| compound | space group | case | functional | remark | result |
|---|---|---|---|---|---|
| AuAlAsI | R3m | - | RPBE | - | calculated smallest direct gap 1.073 eV |
| ScSb₃STe₅ | R3m | - | PBE+D3(BJ) | - | formation energy -0.40 eV/atom |
| MgHgZn₃Se₅ | R3m | - | PET-MAD-S 1.6 (machine-learned potential) | - | shear modulus (VRH average) 22.47 GPa; E_VRH 59.19 GPa; Hill-averaged Poisson ratio 0.317; longitudinal wave velocity of the polycrystalline aggregate 3.915 km s⁻¹; polycrystalline transverse sound velocity 2.027 km s⁻¹; θ_D^el 231.7 K |
| Sn3ZnO4 | Pmm2 | -2.25% biaxial strain in the (001) plane, other dimensions held | HSE06@PBE | - | calculated energy gap 0.57 eV |
| GaP (gallium phosphide) | - | 2D sheet | GGA-PBE | - | calculated energy gap 1.21 eV |
| SnSe₂ (tin diselenide) | - | 2D sheet | HSEsol | - | conduction band minimum below the vacuum level 5.16 eV |
| Sr2TiSnO6 | P4/mmm | +6.75% shear strain between [110] and [001] | GGA-PBEsol | - | E(ε) − E(0) 18.13 meV/atom; tangential stress 6.809 GPa |
| CdZnW₂O₈ | P2 | - | GGA-PBEsol | doubtful | directionally averaged hole effective mass (harmonic mean) 1.066 m₀ |
| TaNbN2 | P-6m2 | +1.2% biaxial strain in the (10-10) plane | PET-OMat-S (machine-learned potential) | - | volume per atom 11.0 Å3/atom |
| Ti₃CuAl₂ | P2/m | under biaxial strain of +1% in the (001) plane | GGA-PBE | - | net spin moment 0.09 μ_B/atom |
| WCo | Pm3̄m | - | EAM (force field) | - | volume per atom 13.8 Å3/atom |
| LiCrRu2 | Fm-3m | +1% biaxial strain in the (001) plane, other dimensions held | GGA-PBE | - | nearest-neighbor distance averaged over all atoms 2.539 Å; d_min(Cr–first shell) 2.539 Å; d_max from Cr to its first coordination shell 2.539 Å |
| NbMo3N4 | P-3m1 | - | PET-MAD-S 1.6 (machine-learned potential) | - | formation energy -0.67 eV/atom |
| LuAl₃N₄ | P3m1 | - | PET-OMat-S (machine-learned potential) | - | volume per atom 12.1 Å3/atom |
| CsAsF₆ (cesium hexafluoroarsenate) | R3̄ | - | HSE | - | calculated smallest direct gap 7.855 eV |
| Ag₃BiO₃ | R3c | - | mBJ | - | directionally averaged hole effective mass (harmonic mean) 1.319 m₀ |